First-principles data

## ZrRe2 [#166], (01-12) slab
r2SCAN results
surface energy per unit area: 2.97 J m-2

## SrCeGd11Cu3O24 [#1], (0 1 -1) slab
r2SCAN results
surface energy per unit area: 0.82 J m-2

## Sc4Zr5W2C8 [#12]
r2SCAN results
formation energy from the elements: -0.67 eV atom⁻¹

## Hf4O2N3 [R-3m]
r2SCAN results
calculated band gap: 0.00 eV

## Rb5SnO3 [#12]
r2SCAN+rVV10 results
atomic volume: 30.8 Å³/atom

## W3PoTe12O48 [#2], temperature: 300, carriers: electrons, doping: 19
r2SCAN results
AMSET-calculated n-type mobility at 300 K along the axis with the second-highest mobility: 11 cm2/V·s
ratio of POP to total scattering rate for electrons in the pristine crystal at T = 300 K: 94 %
1/τ_POP (electrons, pure crystal, 300 K): 86.7 per ps
electron drift mobility μ computed using AMSET at a carrier density of 10¹⁹ cm⁻³ and 300 K: 13 cm2/V·s
n-type electrical conductivity from AMSET at a carrier density of 10¹⁹ cm⁻³ and T = 300 K: 21 S/cm
peak n-type thermoelectric power factor S²σ at 300 K along the most favorable axis, from AMSET: 2.4 μW/(cm K²)

## Mg3CdSe4 [Pmn21]
HSE06+D3 results
atomic volume: 25.8 Å³/atom

## La16AuIn15O48 [#2]
r2SCANh results
formation energy from the elements: -2.75 eV atom⁻¹